Computed values

crystal & symmetry & case & functional & remark & result \\
\hline
beta-SrSi$_2$(100) surface & I4$_1$/amd & film thickness 8.8 Å & rev-vdW-DF2 & doubtful & near-Fermi-level density of states (DOS, window half-width ≈ 0.2 eV) 0.457 states/eV per atom \\
ScGaO$_3$ & R3c & substitutional N on the O site (N$_\text{O}$), dopant: N, 8.33% & DFT-PBE & - & net μ$_{spin}$ per cell 0.997 μ_B; maximum site-projected spin moment 0.519 μ_B \\
zinc-blende MgSe(110) surface & F$\bar{4}$3m & film thickness 8.4 Å & rSCAN & doubtful: it includes the strain energy of another functional's geometry & surface energy 0.52 J/m2 \\
KAlF$_4$(100) surface & I$\bar{4}$m2 & film thickness 18.3 Å & DFT-PBE & doubtful & shortest nearest-neighbor distance 1.694 Å \\
GeO2 & - & (001) film, about 9 Å thick, with S for the outermost O & DFT-HSE06 & - & valence band maximum below the vacuum level 7.75 eV \\
In$_3$Ga$_3$As$_5$Sb & P3m1 & - & PBEsol+D3(BJ) & - & calculated HOMO-LUMO energy gap ΔE$_{HL}$ 0.000 eV \\
Sc$_2$VN$_3$ & - & (10$\bar{1}$0) thin film, t$_{film}$ ≈ 8 Å, surface ∥ parent {211}_cubic, outermost Sc → Lu & DFT-PBE & - & near-Fermi-level density of states (DOS, window half-width ≈ 0.2 eV) 0.361 states/eV per atom; spin polarisation near the Fermi level 48.75 %; maximum site-projected spin moment 0.402 μ_B \\
rutile-type SiO$_2$ & - & neutral Si vacancy defect (Vac$_\text{Si}$), 24-atom supercell, Si-rich conditions & SevenNet-l3i5 (machine-learned potential) & - & E$_{form}$ 14.22 eV \\